First-principles data

According to r²SCAN, Cu substituting for Pd (site 2 of 3) in SrPd12 in Immm (1 in 24) has a lattice constant a of 5.224 Å, a lattice constant b of 9.092 Å, a lattice constant c of 9.072 Å, a mean distance from the doped site to its 14 nearest neighbours of 2.931 Å and a change in volume per atom of -0.477 %.
At the r²SCAN level, orthorhombic Al1 Rh5 in Cmmm shows a lattice constant a of 3.791 Å, a lattice constant b of 11.44 Å, a lattice constant c of 3.789 Å, a density of 10.94 g/cm³, a mean distance to the nearest neighbour of 2.680 Å and a shortest distance between two atoms of 2.680 Å.